HgZnSeTe (R3m, #160) | HSE06 (remark: doubtful: the gap is so narrow that the bands may be inverted) | reciprocal of the direction-averaged inverse hole effective mass: 0.097 m_0
Ba3SrZn2P2Sb2 (Pm, #6) | PBEsol | reciprocal of the direction-averaged inverse hole effective mass: 0.186 m_0 | G_VRH: 16.74 GPa | Young's modulus (Voigt–Reuss–Hill average): 42.70 GPa | Poisson's ratio ν_H in the Hill approximation: 0.275 | polycrystalline longitudinal elastic wave velocity v_l: 3.320 km s⁻¹